Compound, Space group, Theory, Result
Sr2ScAu3Sn4, P-4m2, r2SCAN, real part of the dielectric function at 633 nm -0.66; imaginary part of the dielectric function at 633 nm 16
Ti2Y2KO5S2, P4/mmm, r2SCAN, minimum Ti–O interatomic distance 1.80 Å; minimum Y–O interatomic distance 2.29 Å; minimum Y–S interatomic distance 2.96 Å; minimum K–S interatomic distance 3.44 Å
Ba3P4O13 (barium tetraphosphate), P1, r2SCAN, bulk modulus B_0 54 GPa
V2UO6, P-31m, r2SCAN+U, average Bader charge of U 3.04 e; average Bader charge of V 2.02 e; average Bader charge of O -1.18 e
SnCu2S2, Pm, r2SCAN, hull distance 108 meV atom⁻¹; cohesion energy 3.65 eV/atom; density 5.17 g/cm³; energy of formation including the spin-orbit interaction -0.249 eV/atom
Pa2LiRbTe5, I4/mcm, r2SCAN+rVV10, volume 31.7 A^3/atom
C10H16N8O3, I41, r2SCAN+rVV10, C 2p electron count per atom (filled states) 2.5; normalized first moment of the occupied C 2p projected density of states about the VBM -5.95 eV; H 1s electron count per atom (filled states) 0.6; normalized first moment of the occupied H 1s projected density of states about the VBM -7.08 eV; O 2p electron count per atom (filled states) 4.8; normalized first moment of the occupied O 2p projected density of states about the VBM -4.15 eV
YCr6S8, R-3, HSE06, calculated minimum direct energy gap 0.19 eV